## triclinic C3H5N9 [#2], (001) plane strained biaxially by -1.5%
r2SCAN+D3(BJ) results
remark: doubtful
orientationally averaged effective hole mass (harmonic average): 5.331 mₑ